Y3Ni4 (space group Cmcm)
functional: r2SCAN
shear modulus: 25 GPa
Young's modulus of elasticity: 70 GPa

rhombohedral AlCaO6SrTa (space group R3, No. 146), (01-15)-oriented surface
functional: r2SCAN
surface energy: 1.45 J/m²